compound, symmetry, system, method, result, experiment
Sc4NiAlSi4, Amm2, no spin, DFT (r2SCAN), ρ 3.74 g/cm³; cohesive energy 5.07 eV atom⁻¹; density of states at the Fermi energy 0.49 per eV per atom, -
triclinic Na₂FeO₆P, P-1, -, r2SCAN+U, ρ 3.31 g/cm³; energy relative to the most stable decomposition products 125 meV per atom, -
Tl6TaVS8, P-43m, -, DFT (r2SCAN), ρ 6.31 g/cm³; energy relative to the most stable decomposition products 2 meV per atom; cohesive energy 3.82 eV atom⁻¹, -
3R-ZrCl₂, R3m, -, r2SCAN+D4, ρ 4.10 g/cm³; energy relative to the most stable decomposition products -95 meV per atom, -
BiTeF, R-3m, -, r2SCAN+rVV10, ρ 7.43 g/cm³; energy relative to the most stable decomposition products 83 meV per atom; cohesive energy 3.23 eV atom⁻¹, -
Sr(HSO4)2·H2O, C2, -, r2SCAN+rVV10, ρ 2.67 g/cm³; energy relative to the most stable decomposition products 33 meV per atom; cohesive energy 4.35 eV atom⁻¹, -
tetragonal TlAgHgTe₂ (thallium silver mercury telluride), I-4m2, -, r2SCAN+rVV10, ρ 8.70 g/cm³; energy relative to the most stable decomposition products 49 meV per atom; cohesive energy 2.42 eV atom⁻¹, -
hexagonal KLaO₂ (potassium lanthanum oxide), P6₃/mmc, -, DFT-PBE, ρ 4.57 g/cm³; energy relative to the most stable decomposition products 9 meV per atom; cohesive energy 5.46 eV atom⁻¹, "KLaO2 (α-NaFeO2 type, R-3m): density 4.72 g/cm³ (X-ray density)"
Mn4Ta2O9, P-3c1, -, r2SCAN+U, ρ 6.84 g/cm³; energy relative to the most stable decomposition products -22 meV per atom, "density 6.81 g/cm³ (hexagonal, Mn4Nb2O9 type, X-ray density)"
LiNiCoF6, P42nm, -, DFT (r2SCAN), ρ 4.17 g/cm³; energy relative to the most stable decomposition products -6 meV per atom; cohesive energy 4.25 eV atom⁻¹, -
orthorhombic CdKSbTe₂S, Cmc2₁, -, DFT (r2SCAN), ρ 4.80 g/cm³; energy relative to the most stable decomposition products 39 meV per atom; cohesive energy 2.64 eV atom⁻¹, -
tetragonal Cs₂MgBe₂Se₄ (cesium magnesium beryllium selenide), P4₂/mcm, -, r2SCAN+rVV10, ρ 4.48 g/cm³; cohesive energy 3.60 eV atom⁻¹, -
orthorhombic ReSiO₄, Cmcm, -, DFT (r2SCAN), ρ 6.83 g/cm³; energy relative to the most stable decomposition products 283 meV per atom; cohesive energy 5.98 eV atom⁻¹, -
monoclinic Cs₂Pb₂C₂O₈, C2/m, -, DFT (r2SCAN), ρ 5.25 g/cm³; cohesive energy 4.66 eV atom⁻¹, -
monoclinic MoVO₄F₂, P2₁/m, -, r2SCAN+rVV10, ρ 4.32 g/cm³; cohesive energy 5.48 eV atom⁻¹; density of states at the Fermi energy 0.165 per eV per atom, -
WTcCl7, C2/m, -, r2SCAN+U, ρ 3.73 g/cm³; energy relative to the most stable decomposition products 3 meV per atom, -